First-principles data

According to rev-vdW-DF2, the reaction Rh(hfac)(CO)2* + H* → Rh(CO)2* + Hhfac* on Rh(111) (Hhfac: hexafluoroacetylacetone (enol), hfac: hexafluoroacetylacetonate) (remark: the saddle is only one stage's, and another may be higher; DFT didn't follow the whole path) has a rhodium-oxygen distance in the activated complex (bond being broken) of 2.94 Å, a transition-state O–H distance for the bond being formed of 0.98 Å, a ν$_{imag}$ of the transition state (magnitude, slab frozen) of 49 cm-1, a net atomic Bader charges summed over the adsorbate in the transition state of -0.78 e and a zero-point energy correction to the forward activation energy of 0.11 eV.